DFT results

We ran r2SCAN+rVV10 on a surface Hf atom (bonded to 6 F, and to N of the adsorbate; 0.2 Å below the adsorbate-free surface's top heavy atom) beside intact adsorbed HfCp(NMe2)3 on fluorinated m-HfO2(-111) slab with 18.3 F atoms per nm² of surface (at a coverage of 0.76/nm²) (remark: the surface is metastable, as it has a lower form; a bond of the surface opens) and found that its smallest bond length d(Hf–F) is 1.91 Å, its length of the longest hafnium–fluorine bond is 2.28 Å and its Hf(surface)-N(adsorbate) bond distance is 2.12 Å.